Simulation summary

Formula & Space group & Method & ΔHf [eV atom⁻¹] \\
\hline
LiIn2NpCl6 & C2/m & r2SCAN+rVV10 & -1.78 \\
YGeS & P4/nmm, no. 129 & DFT-r2SCAN & -1.52 \\
Rb2NiMnS4 & Fddd, no. 70 & r2SCAN+rVV10 & -0.98 \\
Li3MnNp3Se8 & R-3m, no. 166 & DFT-r2SCAN & -1.52 \\
ZnIn6Sb2 & P-62m & r2SCAN+rVV10 & 0.03 \\
MgFeTiO4 & P41, no. 76 & r2SCAN+U & -2.71 \\
K2Cu2Cl5 & Ima2, no. 46 & r2SCAN+U+rVV10 & -1.41 \\
BiInS2 & P21/m, no. 11 & r2SCAN+rVV10 & -0.42 \\
Pd3Pt3Au2 & C2/m, no. 12 & DFT-r2SCAN & -0.01 \\
SrPuO5 & C2/c, no. 15 & DFT-r2SCAN & -2.39 \\
Co3NiAs12 & R-3, no. 148 & DFT-r2SCAN & -0.25 \\
CuNi2Fe3(PO4)6 & R3, no. 146 & r2SCAN+U & -1.94 \\
CsMnInF6 & Imma, no. 74 & r2SCAN+U & -2.96 \\
AgAu2Al2 & P4/mbm, no. 127 & DFT-r2SCAN & -0.22 \\
Cu8Zn2Ga & Immm, no. 71 & DFT-r2SCAN & -0.01 \\
Y5Tl4In & P4/mmm, no. 123 & DFT-r2SCAN & -0.49 \\
Hf4C2SbTe & P-6m2, no. 187 & DFT-r2SCAN & -0.88 \\
Y3InO & Ama2, no. 40 & r2SCAN+rVV10 & -1.57 \\
Cs2RbAg2Br7 & I4/mmm, no. 139 & r2SCAN+rVV10 & -1.24 \\
SrIr2GeSi & P4/nmm, no. 129 & DFT-r2SCAN & -0.78 \\
Nb3PdAg & I4mm & DFT-r2SCAN & -0.08 \\
Ba2MnGaS5 & Cmc21 & r2SCAN+rVV10 & -1.58 \\
K3AuSe2 & R-3c, no. 167 & r2SCAN+rVV10 & -1.09 \\
Cu3Mn4S8 & Cm, no. 8 & DFT-r2SCAN & -0.70 \\